{"compound": "LuSc3Ga2Al2O12", "space_group": "R3, #146", "system": "-1.2% uniaxial deformation along [0001]", "method": "SevenNet-0 (machine-learned potential)", "elastic strain energy [meV atom⁻¹]": 0.880, "tension-positive uniaxial stress [GPa]": -2.185}
{"compound": "MgZn2O3", "space_group": "Cm, #8", "system": "(001) in-plane biaxial strain of -0.75%", "method": "rigid-ion Morse (force field)", "elastic strain energy [meV atom⁻¹]": 0.679, "mean in-plane stress (negative in compression) [GPa]": -1.230}
{"compound": "Cd2ZnSe3", "space_group": "P3m1", "system": "+0.75% biaxial strain in the (11-20) plane", "method": "PET-OMAD-S (machine-learned potential)", "elastic strain energy [meV atom⁻¹]": 0.768, "mean in-plane stress (negative in compression) [GPa]": 0.619}
{"compound": "PbRu3O8", "space_group": "C2/m, #12", "system": "-2% uniaxial deformation along [001]", "method": "MACE-MPA-0 (machine-learned potential)", "elastic strain energy [meV atom⁻¹]": 1.344, "tension-positive uniaxial stress [GPa]": -1.764}
{"compound": "FeTi2S4", "space_group": "C2/m, #12", "system": "(001) in-plane biaxial strain of +3%", "method": "DFT (PBEsol)", "remark": "doubtful", "elastic strain energy [meV atom⁻¹]": 19.08}
{"compound": "Te-I", "system": "-1.5% uniaxial deformation along [11-20]", "method": "MACE-MPA-0+D3(BJ) (machine-learned potential)", "remark": "doubtful: it relaxed to a cell whose proportions differ from the given one's by over 8%", "elastic strain energy [meV atom⁻¹]": 0.436, "tension-positive uniaxial stress [GPa]": -0.296}
{"compound": "ordered In0.5Ga0.5P0.5As0.5", "space_group": "Pmn2_1, #31", "system": "(001) in-plane biaxial strain of +2%", "method": "DFT (PBE)", "elastic strain energy [meV atom⁻¹]": 5.483, "mean in-plane stress (negative in compression) [GPa]": 1.733}
{"compound": "Tl5Bi3", "space_group": "I4/mcm, #140", "system": "-0.75% uniaxial deformation along [100]", "method": "CHGNet 0.3.0 (machine-learned potential)", "elastic strain energy [meV atom⁻¹]": 0.064, "tension-positive uniaxial stress [GPa]": -0.061}
{"compound": "PbSnSbCl", "space_group": "R3m", "system": "+2% biaxial strain in the (0001) plane", "method": "DFT (PBEsol)", "elastic strain energy [meV atom⁻¹]": 3.986, "mean in-plane stress (negative in compression) [GPa]": 1.056}
{"compound": "omeiite (OsAs2)", "space_group": "Pnnm, #58", "system": "ε_biax = +1.5% in the (010) plane, all other strains zero", "method": "DFT (LDA)", "elastic strain energy [meV atom⁻¹]": 9.998, "mean in-plane stress (negative in compression) [GPa]": 6.043}
{"compound": "Hf2ZrS6", "space_group": "P-3m1, #164", "system": "(0001) in-plane biaxial strain of -2.25%", "method": "PET-OMAD-S+D3(BJ) (machine-learned potential)", "elastic strain energy [meV atom⁻¹]": 10.64, "mean in-plane stress (negative in compression) [GPa]": -3.853}
{"compound": "ordered W0.5Mo0.5S1.5Se0.5", "space_group": "P3m1, #156", "system": "ε_biax = +2.4% in the (0001) plane, all other strains zero", "method": "PET-OMat-S+D3(BJ) (machine-learned potential)", "elastic strain energy [meV atom⁻¹]": 16.18, "mean in-plane stress (negative in compression) [GPa]": 5.750}
{"compound": "W3GeSi5", "space_group": "Fmm2, #42", "system": "-3% uniaxial deformation along [001]", "method": "DFT (r2SCAN)", "elastic strain energy [meV atom⁻¹]": 21.96, "tension-positive uniaxial stress [GPa]": -17.69}
{"compound": "MnFe2Co2", "space_group": "Fmmm, #69", "system": "ε_biax = -3% in the (001) plane, all other strains zero", "method": "MEAM (force field)", "elastic strain energy [meV atom⁻¹]": 30.46, "mean in-plane stress (negative in compression) [GPa]": -15.21}
{"compound": "ordered In0.4Ga0.6Sb", "space_group": "I-4m2, #119", "system": "ε_biax = +2.4% in the (001) plane, all other strains zero", "method": "vdW-DF-cx", "remark": "doubtful", "elastic strain energy [meV atom⁻¹]": 10.86}
{"compound": "ordered In0.75Al0.25N", "space_group": "Cm, #8", "system": "ε_biax = +1.5% in the (001) plane, all other strains zero", "method": "RPBE", "elastic strain energy [meV atom⁻¹]": 5.674, "mean in-plane stress (negative in compression) [GPa]": 3.859}
{"compound": "Co2NiCu2", "space_group": "Imm2", "system": "+0.5% biaxial strain in the (010) plane", "method": "MACE-MPA-0 (machine-learned potential)", "elastic strain energy [meV atom⁻¹]": 0.422, "mean in-plane stress (negative in compression) [GPa]": 1.171}
{"compound": "2H-WSe2", "system": "(0001) in-plane biaxial strain of +2%", "method": "DFT (LDA)", "elastic strain energy [meV atom⁻¹]": 11.08, "mean in-plane stress (negative in compression) [GPa]": 4.606}
{"compound": "ordered Ba0.5Ca0.5TiO3", "space_group": "P4/mmm, #123", "system": "(110) in-plane biaxial strain of -2.4%", "method": "SevenNet-l3i5+D3(BJ) (machine-learned potential)", "elastic strain energy [meV atom⁻¹]": 16.06, "mean in-plane stress (negative in compression) [GPa]": -9.146}
{"compound": "ordered ScIn0.5Ga0.5Se3", "space_group": "R3, #146", "system": "(0001) in-plane biaxial strain of -1%", "method": "DFT (PBEsol)", "elastic strain energy [meV atom⁻¹]": 1.693, "mean in-plane stress (negative in compression) [GPa]": -1.097}
{"compound": "CoNiSi4", "space_group": "R-3m", "system": "-1.5% uniaxial strain along [0001]", "method": "PET-OMat-S (machine-learned potential)", "elastic strain energy [meV atom⁻¹]": 1.408, "tension-positive uniaxial stress [GPa]": -2.475}
{"compound": "BaReO3", "space_group": "Pm-3m, #221", "system": "(111) in-plane biaxial strain of +0.5%", "method": "MACE-MPA-0 (machine-learned potential)", "elastic strain energy [meV atom⁻¹]": 0.462, "mean in-plane stress (negative in compression) [GPa]": 1.096}
{"compound": "SnPbO3", "space_group": "Amm2, #38", "system": "(001) in-plane biaxial strain of -1.2%", "method": "AM05", "elastic strain energy [meV atom⁻¹]": 3.274, "mean in-plane stress (negative in compression) [GPa]": -3.113}
{"compound": "Ni2Cu5", "space_group": "R-3m, #166", "system": "(0001) in-plane biaxial strain of +1.2%", "method": "MEAM (force field)", "elastic strain energy [meV atom⁻¹]": 3.055, "mean in-plane stress (negative in compression) [GPa]": 3.410}
{"compound": "Ta2O5", "space_group": "Cmmm, #65", "system": "+1% uniaxial deformation along [010]", "method": "CHGNet 0.3.0 (machine-learned potential)", "elastic strain energy [meV atom⁻¹]": 0.827, "tension-positive uniaxial stress [GPa]": 2.076}
{"compound": "AgCu3In2", "space_group": "Amm2, #38", "system": "(001) in-plane biaxial strain of -1.2%", "method": "MACE-MPA-0 (machine-learned potential)", "elastic strain energy [meV atom⁻¹]": 1.120, "mean in-plane stress (negative in compression) [GPa]": -0.888}
{"compound": "YFe5", "space_group": "P6/mmm, #191", "system": "(0001) in-plane biaxial strain of -1%", "method": "SevenNet-0 (machine-learned potential)", "elastic strain energy [meV atom⁻¹]": 1.486, "mean in-plane stress (negative in compression) [GPa]": -1.624}
{"compound": "ordered Ga0.5Al0.5Sb", "space_group": "C2/m, #12", "system": "(001) in-plane biaxial strain of -2%", "method": "DFT (PBE)", "remark": "doubtful", "elastic strain energy [meV atom⁻¹]": 7.170}
{"compound": "Zr6Au2Cu", "space_group": "C2/m, #12", "system": "strained +2.4% in shear between [010] and [100]", "method": "EAM (force field)", "remark": "doubtful: it relaxed to a cell whose proportions differ from the given one's by over 8%", "elastic strain energy [meV atom⁻¹]": 0.369, "stress in shear [GPa]": 0.232}
{"compound": "ordered Cd0.5Hg0.5Te", "space_group": "P-4m2, #115", "system": "-1% uniaxial deformation along [100]", "method": "DFT (PBEsol)", "elastic strain energy [meV atom⁻¹]": 0.385, "tension-positive uniaxial stress [GPa]": -0.363}
{"compound": "CuRuRhNiAl4", "space_group": "Pmm2, #25", "system": "strained +0.75% in shear between [100] and [010]", "method": "PET-MAD-S 1.6 (machine-learned potential)", "elastic strain energy [meV atom⁻¹]": 0.294, "stress in shear [GPa]": 0.960}
{"compound": "Tl2SrPbI6", "space_group": "C2/m, #12", "system": "(001) in-plane biaxial strain of -3%", "method": "PET-MAD-S 1.6 (machine-learned potential)", "elastic strain energy [meV atom⁻¹]": 7.282, "mean in-plane stress (negative in compression) [GPa]": -0.937}